Calculated properties

At the LAK on r²SCAN geometries level, a Ga atom (bonded to 4 O; 2.39 Å from the defect) at interstitial H (charge -1; as a hydroxyl; nearest metals Ga at 2.4 Å, In at 2.6 Å, In at 2.8 Å, Ga at 2.8 Å and In at 2.8 Å) in InGaZnO$_4$ (amorphous, low density, 5.53 g/cm³) (remark: such values missed their lab check; a learned potential made the glass; the structure isn't a minimum in HSE06; metals trap two of the electrons, and in HSE06 such forms are almost never as stable as charge +1; includes a lasting rearrangement of the glass) shows a ⁷¹Ga quadrupole coupling constant (C_Q) of 8.1 MHz.